DFT results

Within vdW-DF3-opt1, Y substituting for La in LaRuPdSi2 [I-4m2] (1 in 9) is found to have an average DOS within approximately ±0.4 eV of the Fermi level of 0.547 states/eV per atom. Within LAK, TaNb₁₂Sb₃ [Pmmm] is found to have an average DOS within approximately ±0.4 eV of the Fermi level of 0.678 states/eV per atom. A neutral Al-on-Ni antisite (Al_{Ni}) in Ir₂CoNiAl₄ [P4/mmm] (32-atom simulation cell) was studied in r2SCAN meta-GGA, where its average DOS within approximately ±0.4 eV of the Fermi level equals 0.295 states/eV per atom, its spin polarization near the Fermi level equals 25.97 %, its total magnetic moment per cell equals 3.755 μB and its maximum spin magnetic moment on a single atom equals 1.077 μB. Y-site Lu (Lu_{Y}) in Y₂CuAs₂ [P6₃/mmc] (substituted fraction x = 1/12) was studied in AM05, where its average DOS within approximately ±0.4 eV of the Fermi level equals 0.315 states/eV per atom. Within DFT (PBEsol), In₃S₄ [P-1] is found to have an average DOS within approximately ±0.4 eV of the Fermi level of 0.202 states/eV per atom. Within HISS, a neutral Nb-on-Al antisite (Nb_{Al}) in Nb₃Ru₄Al [P4/mmm] (32-atom simulation cell) is found to have an average DOS within approximately ±0.4 eV of the Fermi level of 0.476 states/eV per atom. Within r2SCAN meta-GGA, Ca₄MgSn₃ [C2/c] is found to have an average DOS within approximately ±0.4 eV of the Fermi level of 0.613 states/eV per atom. A neutral Bi vacancy in La2Pd2Bi [P4/mbm] (30-atom cell) was studied in TASK, where its average DOS within approximately ±0.4 eV of the Fermi level equals 0.499 states/eV per atom.